Simulation summary

At the HSE06 level, AgHg2InSe2S2 [Fmm2, #42] (remark: doubtful: it includes the strain energy of another functional's geometry) shows an energy of mixing from AgHg2InS4 and AgHg2InSe4 in the I-42m structure of 5.015 meV/atom.

According to SCAN, AgHg2InSe3S [Cm, #8] (remark: doubtful: it includes the strain energy of another functional's geometry) has an energy of mixing from AgHg2InS4 and AgHg2InSe4 in the I-42m structure of 1.118 meV/atom.